DFT results

- Cu<sub>4</sub>AlGa<sub>3</sub>O<sub>8</sub> (space group P1, no. 1): MACE-MPA-0 (machine-learned potential) volume 12.0 Å³/atom
- Ir<sub>3</sub>Te<sub>2</sub> (space group R32, no. 155): PET-OMat-S (machine-learned potential) volume 20.4 Å³/atom
- Co<sub>6</sub>ZnGe (space group P4/mmm, no. 123), non-spin-polarized: HSE06 hybrid DFT volume 10.7 Å³/atom
- LaSc<sub>3</sub>Co<sub>4</sub>Ge<sub>2</sub>Si<sub>2</sub> (space group I4mm, no. 107): DFT (PBEsol) volume 16.2 Å³/atom